Computed values

[ωB97M-V//ωB97X-D3(BJ)] the gas-phase dissociation TaO⁻ → Ta + O⁻ (remark: not checked against measurements; unsure, as CCSD(T) disagrees; includes a large, rough spin-orbit shift; an atom's spin-orbit lowering may be too small): dissociation energy at 0 K = 7.00 eV
[ωB97M-V//ωB97X-D3(BJ)] the gas-phase dissociation TaF3(OH)⁺ → TaF3⁺ + OH (remark: not checked against measurements): dissociation energy at 0 K = 5.94 eV